DFT results

Q: What does HSE06 give for cubic MgRuIrAl in #216?
A: The B0 is 193 GPa.

Task: estimate the r2SCAN+D3(BJ) result for wolframite-type gallium tantalate (remark: doubtful).
Answer: hole effective mass (harmonic mean over directions) 2.114 m0

Task: estimate the PBEsol result for tetragonal MgAl2SnAs4 in #121 (remark: doubtful).
Answer: static dielectric constant κ 13

Task: estimate the HSE06 result for tetragonal Hg3SnSeTe3 in #123.
Answer: theoretical VBM–CBM gap 0.0 eV